With vdW-DF2, we obtain for atomic O adsorbed on bare Ag(111) (coverage 0.87 per nm²) a shortest bond from adsorbate O to surface Ag of 2.18 Å.